Simulation summary

Compound  Space group  System  Method  κ$_{lat}$ [W/(m·K)]  Lattice thermal conductivity κ$_{l}$ in the absence of isotopic disorder [W/(m·K)]  Lattice thermal conductivity of a polycrystal with 100 nm grains [W/(m·K)]  Phonon thermal diffusivity [mm²/s]  ρc_v [MJ/(m³ K)]  Anharmonic linewidth/frequency (heat-capacity-weighted, %)
La5B4N9  Pbcm  at 600 K  DFT-r2SCAN  1.2  1.2  1.1  0.44  2.70  4.8